Calculated properties

| Formula | System | Functional | Remark | Modification-induced vacuum level shift, measured against the potential deep inside the slab [eV] |
|---|---|---|---|---|
| OH-terminated amorphous HfO₂ (6.7 nm⁻² initially) after OH-to-Br exchange of 5.0 nm⁻² | 1.20 nm² surface cell | RPBE//r2SCAN+rVV10 | a rebuilt layer, which a real surface needn't reach; one patch of a glass that a learned potential made | 1.91 |